ScGe2InTe5 (P3m1) (on the lattice of ScGe2BiTe5) was studied in evGW@r²SCAN, where its theoretical energy gap equals 0.3 eV.

Ga3B2P2Sb3 (I-4m2) was studied in DFT-r2SCAN, where its theoretical energy gap equals 0.0 eV.

Ti4Mo3 (Cm) (biaxially strained by +1% in the (010) plane) was studied in HSE12, where its theoretical energy gap equals 0.0 eV.

Within DFT-HSE06, Sc2PdGa2 (P4/mbm) is found to have a theoretical energy gap of 0.0 eV.

LaGe2BiO6 (R-3) (in the LaSn2BiO6 lattice) was studied in DFT (LDA), where its theoretical energy gap equals 1.0 eV.

Within GW (G₀W₀@r²SCAN), SnO2 (P6_222) is found to have a theoretical energy gap of 4.6 eV. Experiment gives SnO2 (rutile, P42/mnm) a band gap of 3.5 eV.

Within DFT-HSE06, Ge5SSe2Te2 (R-3m) is found to have a theoretical energy gap of 0.3 eV.

Zn8SSe7 (P3m1) was studied in vdW-DF, where its theoretical energy gap equals 1.6 eV.

Ga5AlP4As2 (Cm) was studied in DFT-HSE06, where its theoretical energy gap equals 2.1 eV.

CdCr2VO6 (R3) (+2% uniaxial deformation along [11-20]) was studied in HSEsol, where its theoretical energy gap equals 2.2 eV.

zinc blende BeTe (biaxially strained by -0.8% in the (111) plane) was studied in B3PW91, where its theoretical energy gap equals 3.0 eV. As measured, unstrained BeTe (zinc blende, F-43m) has a band gap of 2.8 eV (300 K, indirect, optical reflection).

Ag7Zr6F31 (R-3) was studied in GW (G₀W₀@r²SCAN), where its theoretical energy gap equals 5.8 eV.

Within HSE06+D3, C3H9ClSi (P2_1/m) (strained +5.4% in shear between [001] and [010]) is found to have a theoretical energy gap of 7.2 eV.

ScCu2O4 (I4_1/a) was studied in DFT-r2SCAN, where its theoretical energy gap equals 0.0 eV.

Within DFT-r2SCAN, Hg6S4SeTe (P3m1) is found to have a theoretical energy gap of 0.0 eV.

Within DFT-HSE06, YNi2B2 (Fddd) (-1% uniaxial deformation along [001]) is found to have a theoretical energy gap of 0.0 eV.

Within HSE06@PBE, a two-dimensional structure of Hf3S4Se2 is found to have a theoretical energy gap of 1.6 eV.

γ-TiAl (P4/mmm) (+1% uniaxial deformation along [001]) was studied in DFT-HSE06, where its theoretical energy gap equals 0.0 eV. In the lab, unstrained TiAl (phase not stated) shows a band gap of 0 eV (metallic, no gap).

Ti2Co4Al3 (P-3m1) was studied in vdW-DF-cx+SOC, where its theoretical energy gap equals 0.0 eV.

Within DD-RSH-CAM, thiourea (CH4N2S) (Pnma) (at a pressure of 3 GPa) is found to have a theoretical energy gap of 5.7 eV.

Pb2SnSiSb4 (I-4) was studied in WC, where its theoretical energy gap equals 0.0 eV.

Within DFT-HSE06, Li3NbO4 (I-43m) is found to have a theoretical energy gap of 5.6 eV.

Li7NbO6 (R3) (biaxially strained by +2% in the (11-20) plane, cell otherwise fixed) was studied in DFT (LDA), where its theoretical energy gap equals 3.7 eV.

Within DFT-HSE06, BaMgZn2 (R3m) is found to have a theoretical energy gap of 0.0 eV.